{"formula": "Q³ α-cristobalite SiO₂(101) surface (4.9 SiOH nm⁻²)", "case": "band of the antisymmetric C-H stretch of CH3 bonded to Si (2 modes per cell) at the reacting site after the step O-H* + SiMe2(NMe2)2 → O-SiMe(NMe2)2* + CH4, 1.6 nm² supercell", "xc": "PBEsol", "remark": "the product may have lower forms", "average interatomic distance in the bonds that stretch [Å]": 1.104}